First-principles data

Q: What does LDA give for a (100) slab of Ca2Ir2In (about 10 Å thick (on the ordered crystal's own axes), with Y for the outermost Ca)?
A: The workfunction is 3.08 eV.

Q: What does vdW-DF give for a Mo atom occupying a Nb lattice site (Mo_Nb) in tetragonal potassium metaniobate (1 in 6) (remark: doubtful: it includes the strain energy of another functional's geometry)?
A: The energy of substitution is 3.01 eV.

Task: estimate the MACE-MPA-0 (machine-learned potential) result for a neutral Ta antisite on the Co site (Ta_Co) in TaCo (P6_3/mmc, #194) (36-atom cell, Co-rich).
Answer: formation enthalpy 1.42 eV

Task: estimate the PET-MAD-S 1.6 (machine-learned potential) result for a Pb atom occupying a Bi lattice site (Pb_Bi) (site 2 of 4) in La4Ni3Bi8 (P-4m2, #115) (1 in 16).
Answer: energy of substitution 0.38 eV